Simulation summary

Compound & System & Functional & Net spin on all the Cd atoms [electrons] & Net spin on all the Ga atoms [electrons] & Net spin on all the Ge atoms [electrons] & Net spin on all the N atoms [electrons] \\
\hline
hexagonal GaN & Cd_Ga–Ge_Ga complex, defect charge +1, electron spin 1/2, point symmetry ~C1 & DD-PBE0 on HSE06 geometries & 0.04 & -0.03 & 0.00 & 0.99 \\